When a sheet of ordered W0.5Mo0.5Se2 is calculated with GGA-PBEsol, the lattice constant a is 3.271 Å, the lattice constant b is 5.667 Å, the mean distance to the nearest neighbour is 2.520 Å and the height between the outermost atoms is 3.340 Å.
When hedenbergite (FeCaSi2O6) ((001)-layered antiferromagnetic order) is calculated with GGA-PBEsol, the density is 3.686 g/cm³ and the mean distance to the nearest neighbour is 1.737 Å. Experimentally, FeCaSi2O6 (hedenbergite (monoclinic pyroxene), C2/c) has a density of 3.55 g/cm³.